Simulation summary

Within PBEsol on HSE06 geometries, Sn_Ge-Vac_Si in zincblende Si₀.₅Ge₀.₅ (F4̄3m) (an ordered alloy, charge -1, spin 1/2, about Cs symmetry, nucleus: Si with 3 Ge at 2.39 to 2.45 Å and 1 Sn at 2.73 Å, 4.29 Å from the atom with the most spin, mean of 2 alike) (remark: sensitive to the k-mesh) is found to have a net spin on the atom (in its Voronoi cell) of 0.055 electrons. Within HSE06 hybrid DFT, Ge on La's site next to Y on La's site in hexagonal La2O3 (P-3m1) (charge 0, spin 1/2, about Cs symmetry, nucleus: Ge with 4 O at 1.88 to 1.93 Å, part of the defect and with the most spin) (remark: this charge is never the stable one; the isotropic part lacks core polarization) is found to have an isotropic ⁷³Ge hyperfine coupling a of -706 MHz and an axial ⁷³Ge hyperfine coupling b (A∥ = a + 2b) of -12.8 MHz. Within RPBE//rev-vdW-DF2, Mo((CH3)3CN)2Cl2 adsorbed on Mo(110) precovered with 11.4 O per nm² (1.75 nm² cell) (remark: the same calculation in rev-vdW-DF2 missed its lab check on clean surfaces; the layer rearranges into a higher form than its reference, and a lower one may exist; it may split as it lands; the layer has a lower arrangement that the search missed) is found to have an adsorption energy (negative if bound) of 2.14 eV. Within DD-r²SCAN, C on O's site next to Y on Hf's site in HfZrO4 (Pc) (an ordered alloy, in its lowest form at each charge) (remark: the pair may not be bound; the supercell may bias an open shell's anisotropy; not checked against measurements) is found to have a lowest principal value of the elastic dipole (positive if it expands the crystal) (charge -2, Fermi level at the valence band top) of 14.1 eV, a middle principal value of the elastic dipole (positive if it expands the crystal) (charge -2, Fermi level at the valence band top) of 21.1 eV and a highest principal value of the elastic dipole (positive if it expands the crystal) (charge -2, Fermi level at the valence band top) of 24.8 eV. The ligand transfer F* + HI → I* + HF, which hands I to the added Al atom (originally bonded to 5 F) on α-AlF₃(011̄2) carrying one AlF₃ adspecies (1.92 nm² cell) was studied in r²SCAN+rVV10 (remark: this method missed its lab check on barriers; the barrier may be largely the molecule's release from another site), where its activation barrier (from the adsorbed state) equals 1.55 eV, its transition-state energy (relative to the separated reactants) equals 0.71 eV and its reverse barrier (from the adsorbed products) equals 0.76 eV. S_As in ordered Ga₀.₈₇₅Al₀.₁₂₅As (F4̄3m) (an ordered alloy, on the 16e site with 1 Al + 3 Ga neighbours at a mean 2.45 Å, with the pure elements as reservoirs) was studied in HSE06 hybrid DFT (remark: not checked against measurements), where its formation energy with Fermi level in mid gap equals -0.27 eV, its most stable charge with Fermi level in mid gap equals 1 e and its formation energy with Fermi level at valence band top (charge +1) equals -1.01 eV. A freestanding (0001) thin film (t = 1 nm) of Cu₂Al₃ (P3̄m1) (10 atomic layers, both faces Al-terminated and cut 0.95 Å above the next Cu layer, 300 K, current along [1-100]) was studied in r2SCAN meta-GGA (remark: not checked against measurements), where its ballistic conductance per width equals 9.90 G₀/nm, its ballistic conductance per cross-sectional area equals 0.769 ×10¹⁵ S/m², its ratio to the bulk's ballistic conductance per area equals 1.38 and its ratio to the bulk's conductivity (at the same constant relaxation time) equals 1.16. Within optB88-vdW on rev-vdW-DF2 geometries, an ordered monolayer of the thiol C18H38S (R-SH → RS* + H*, R = octadecyl, H* on a surface anion) on adsorbate-free α-Al₂O₃(11̄02) (remark: this kind of calculation missed its lab check) is found to have a packing density with the lowest energy per molecule (out of 2.74 and 4.11) of 4.11 molecules/nm². Within r²SCAN+rVV10 on rev-vdW-DF2 geometries, an ordered monolayer of the amine C8H19N (R-NH2 → RNH2*, R = octyl) on bare wurtzite ZnO(10-10) (3.98 molecules per nm², 2 per cell) (remark: this kind of calculation missed its lab check; such changes were mostly too negative) is found to have a change in work function on coating (the step in the vacuum level, with no band bending) of -2.46 eV. The band of the twist of CH2 bonded to C and O (one mode per cell) at the reacting site after the step O-H* + SiMe3(OEt) → O-SiMe2(OEt)* + CH4 on a-SiO₂ surface at a coverage of 4.1 OH/nm² (1.5 nm² cell) was studied in DFT (PBEsol) (remark: such values missed their lab check in r2SCAN+rVV10; one small patch, and a learned potential made the glass; the product may have lower forms), where its harmonic wavenumber equals 1268 cm-1. the wet-etch step in which aqueous F⁻ breaks the Si-Br bond of Si(SiH₃)₃-Br (a model cluster for silicon previously etched with a halogen) (1 further explicit water, etchant at 1 mol/L, associative path) was studied in LC-ωPBE-D3(BJ)/SMD//B3LYP-D4 (remark: this method missed its lab check; no saddle was found, so a constrained structure stands in for it; in ωB97M-V/SMD it lies below a neighboring minimum, so is no barrier from that side; with so few waters the separated reactants lie too high, so the etchant seems too reactive), where its Gibbs energy of the first transition state relative to the separated reactants (Si-F forms, 25 °C) equals 23.8 kJ/mol. Within one-shot HSE06 on r²SCAN+rVV10 orbitals and geometries, an unsupported 6-cation-layer (111) slab cleaved from ferroelectric o-Hf₀.₅Zr₀.₅O₂ (Pca21) (polar axis c, Hf and Zr in alternate planes, with 1 × (OH⁻ added on the positive face and H⁺ added on the negative face), doped with 2 La for Hf and 1 O vacancy per 45 Å² cell, dopants in the outermost cation layer at the polarization's positive face) (remark: the same calculation in r2SCAN+rVV10 missed its lab check; the doped film is only metastable with the dopants in the middle) is found to have a segregation energy from the film's middle (negative if favorable) of -1.348 eV per La. a Ge dangling bond (backed by three Ge) near the interface of GeO2 on Ge(001) (1.5 Å into the Ge from interface 2, total charge 0, reaction: Ge-H + H′2 → Ge-H′ + HH′) was studied in HISS (remark: one path at one site in one model; not checked against measurements), where its energy of the initial state relative to the neutral passivated site alone and H2 in the gas equals 0.25 eV and its energy of the final state relative to the neutral passivated site alone and H2 in the gas equals 0.25 eV. the gas-phase conversion of Al(C₂H₅)Cl₂ to AlCl₃ via protonolysis by HCl with release of C₂H₆ was studied in PBE0-D3(BJ)//ωB97X-D3(BJ) (remark: the same calculation in ωB97M-V missed its lab check on activation energies), where its activation enthalpy at 298 K (from separated reactants, singlet path) equals -4.9 kJ/mol. Within rev-vdW-DF2 on r²SCAN+rVV10 geometries, the reaction Si-O + H2S → Si-SH + H-O of one molecule with one Si-O bond in porous low-k organosilicate glass (SiCOH) with two methyl groups per three Si atoms (simulated as Si₂₇C₁₈O₄₅H₅₄) (at one 1.63 Å bond picked for a low transition state, with the attacked Si bonded to 3 O and 1 C, and the leaving O to 2 Si at an angle of 144° to the bond) (remark: barely checked against measurements; the glass is a bond-switching model; probably about 0.2 eV too low, to judge by coupled cluster on molecules) is found to have a transition-state energy (relative to the free gas and the empty glass) of 1.37 eV and an activation barrier (from the molecule's lowest state beside the bond) of 1.59 eV. the reaction Ti(CH3)2Cp2(g) + 12 H2(g) + 2 SiH4(g) → TiSi2(s) + 12 CH4(g) was studied in RPBE//rev-vdW-DF2 (remark: this method missed its lab check, putting depositions too far uphill), where its electronic reaction energy equals -14.89 eV, its reaction free energy with each gas at 1 bar (200 °C) equals -11.30 eV, its reaction free energy with each gas at 1 bar (300 °C) equals -11.02 eV and its reaction free energy with each gas at 1 bar (400 °C) equals -10.70 eV. InSb (F-43m) with Hg replacing 3.12% of the In atoms (4.5×10²⁰ cm⁻³) (periodic array of neutral dopants, at the undoped r2SCAN+rVV10 lattice, no spin-orbit coupling) was studied in LAK on r²SCAN geometries (remark: not checked against measurements), where its Fermi level below the valence band edge equals 0.191 eV and its Fermi level below the conduction band edge equals 0.471 eV. The band of the Ge-C stretch of CH3 bonded to Ge (one mode per cell) at the reacting site before the step CH3* + H* → CH4(g) (at two bonded surface atoms (Ge-CH3 and Ge-H)) on otherwise H-terminated Si(110) (1.3 nm² cell) was studied in r²SCAN+rVV10, where its mean length of the stretching bonds equals 1.981 Å and its Cartesian force constant between the bond's two atoms (along the bond) equals 10.9 eV/Å². the reaction MoO2Br2* + Si* → MoO2Br* + SiBr* on Mo/Si-terminated tetragonal MoSi2(110) was studied in harmonic transition-state theory on optB88-vdW//rev-vdW-DF2 (remark: the same calculation in rev-vdW-DF2 missed its lab check on barriers), where its log10 of the forward rate constant in s⁻¹ (200 °C, per site at unit coverages) equals 4.8, its log10 of the forward rate constant in s⁻¹ (300 °C, per site at unit coverages) equals 6.3, its log10 of the forward rate constant in s⁻¹ (400 °C, per site at unit coverages) equals 7.5 and its log10 of the backward rate constant in s⁻¹ (300 °C, per site at unit coverages) equals 9.7. Er on In's site in InAl3P4 (P-43m) (an ordered alloy) was studied in DD-RSH-CAM, where its only stable charge equals 0.00 e. Within PBEsol + defect scattering theory, the rearranged configuration of N initially on the Os site in OsSi (Pm3̄m) (remark: not checked against measurements; a host atom left its site as it relaxed; spin-orbit coupling would change it; another form has nearly the same energy) is found to have a residual resistivity in the dilute limit of 26.3 μΩ cm per at.%. Within harmonic transition-state theory on rev-vdW-DF2, the reaction HfCp(NH)Cl2* → Hf(HCl)CpNCl* on Hf/N-terminated HfN(100) (remark: this method missed its lab check on barriers; no saddle, and the path may rise further) is found to have a log10 of the forward rate constant in s⁻¹ (200 °C) of -18.6, a log10 of the forward rate constant in s⁻¹ (300 °C) of -12.8, a log10 of the forward rate constant in s⁻¹ (400 °C) of -8.7 and a log10 of the backward rate constant in s⁻¹ (300 °C) of 11.6. One NH3 molecule in SiOₓ (amorphous, x = 1.75, cell formula Si₄₀O₇₀) (at one cell's bottleneck, in a ring of 10 Si and 9 O atoms, centred 1.86 Å from the nearest atom of the undisturbed glass, closest contact H to O 2.09 Å, at the transition state) was studied in r²SCAN+rVV10 (remark: the glass is a bond-switching model; a lower path may be missing), where its Bader charge of the molecule equals 0.07 e, its longest bond length in the molecule equals 1.022 Å, its largest displacement of an atom of the glass equals 0.68 Å and its strain energy of the glass equals 1.40 eV. Within binary-encounter-Bethe (BEB) theory on Hartree-Fock orbitals with an ωB97M-V threshold, gaseous CoI (name: cobalt monoiodide) (remark: not checked against measurements) is found to have a total electron-impact ionization cross section at 200 eV of 6.94 Å², a total electron-impact ionization cross section at 500 eV of 4.24 Å² and a total electron-impact ionization cross section at 1000 eV of 2.64 Å². Within r²SCAN+rVV10, a freestanding ZrO₂ membrane with (211) faces and 5 cation layers, derived from the antipolar orthorhombic Pbca polymorph (indexed on a 10.1 × 5.3 × 5.1 Å cell, with 4 × (O replaced by NH) on each face per 91 Å² cell) (remark: the same calculation in HSE06 missed its lab check; sensitive to the arrangement of H; the k-mesh can miss a band edge) is found to have an ionisation energy (from the bulk band edge, mean of both faces) of 6.55 eV. Within DFT (PBEsol), the Zn impurity at a coherent Ir(111)–Ru(0001) interface (one solute atom per 0.77 nm², matched at 1:1 surface cells, rotated by 0°, Ru strained by 0.5% and 0.5%) (remark: the same calculation in r2SCAN missed its lab check; an idealized interface, with no sites tried inside the Ru; the conductor would break within itself first) is found to have a Rice-Wang change in the work of separation per solute atom (negative if embrittling) (solute on the Ru fracture surface) of -0.35 eV. An O atom (bonded to 4 Zn; 3.08 Å from the defect) at an O vacancy (charge 0; the missing O was bonded to 4 Zn; nearest metals Zn at 1.7 Å, Zn at 1.8 Å, Zn at 1.9 Å, Zn at 2.1 Å and Zn at 3.2 Å) in a-InZnO (In:Zn = 1:5) was studied in r2SCAN meta-GGA (remark: such values missed their lab check; a learned potential made the glass; it may ionize in a larger cell), where its quadrupole coupling C_Q of ¹⁷O equals 3.13 MHz and its field-gradient asymmetry η equals 0.85. An O atom (bonded to 3 Ga; to 3 Ga and 1 Zn without the defect; 2.89 Å from the defect) at an O vacancy (charge 0; the missing O was bonded to 2 Ga and 1 Zn; nearest metals Zn at 1.5 Å, Ga at 1.6 Å, Ga at 2.5 Å, Zn at 3.0 Å and Ga at 3.3 Å) in a-GaZnO (Ga:Zn = 1:1) was studied in LAK on r²SCAN geometries (remark: such values missed their lab check; a learned potential made the glass; the sign means little, as η is near 1), where its quadrupole coupling C_Q of ¹⁷O equals 3.94 MHz. diffusion of B toward the bulk at the Al/Ru-terminated RuAl(110) surface (1.3 B atoms/nm², from its most stable site up to 2.15 Å deep to that 2.15 to 4.3 Å deep) was studied in r²SCAN+rVV10 + harmonic transition-state theory on rescaled rev-vdW-DF2 geometries and vibrations (remark: not checked against measurements; the slab may have a lower magnetic state), where its log10 of the rate constant in s⁻¹ (200 °C) equals -2.3, its log10 of the rate constant in s⁻¹ (300 °C) equals 0.4 and its log10 of the rate constant in s⁻¹ (400 °C) equals 2.3. Within LAK on r²SCAN geometries, an In atom (with a share of the trapped electrons; neighbours O at 2.08, 2.09 and 2.15 Å; nearest metal In at 2.66 Å; 3.97 Å from the defect) at interstitial H (charge -1; as a hydroxyl; nearest metals Zn at 2.4 Å, Zn at 2.5 Å, In at 2.9 Å, Zn at 3.0 Å and In at 3.1 Å) in a-InZnO (In:Zn = 1:2) (remark: such values missed their lab check, which had only other elements; a learned potential made the glass; it may ionize in a larger cell; metals trap two of the electrons, and in HSE06 such forms are almost never as stable as charge +1; includes a lasting rearrangement of the glass) is found to have a quadrupole coupling C_Q of ¹¹⁵In of -283 MHz and a field-gradient asymmetry η of 0.61. An In atom (bonded to 5 O and 1 H; to 6 O without the defect; 2.31 Å from the defect) at an O vacancy holding one H (charge +1; as H on metal; the missing O was bonded to 4 In; nearest metals In at 2.0 Å, In at 2.2 Å, In at 2.2 Å, In at 2.3 Å and Ga at 3.3 Å) in amorphous oxide with a metal composition of In:Ga:Zn = 3:2:1 was studied in r2SCAN meta-GGA (remark: such values missed their lab check, which had only other elements; a learned potential made the glass), where its quadrupole coupling C_Q of ¹¹⁵In equals -197 MHz and its field-gradient asymmetry η equals 0.65. O-deficient, C-doped monoclinic Hf₀.₅Zr₀.₅O₂ (P21/c), 1.56% of anion sites holding C and 1.56% of O sites empty for charge neutrality (stress-free, one quasi-random Hf16Zr16CO62 cell) was studied in r²SCAN+rVV10, where its effective coordination number of C equals 3.9 and its mean bond length of C equals 2.147 Å.